Calculated properties

Formula  Case  Method  Remark  Transition level above valence band of ZnO (+2/0) [eV]
an O vacancy near the interface of amorphous Al2O3 on ZnO(11-20)  1.3 Å into the amorphous Al2O3 from interface 2, at a site bonded to 2 Al + 1 Zn  TASK  one site in one model; one charge is only metastable; a lower structure may be missing; the same calculation in HSE06 missed its lab check  2.97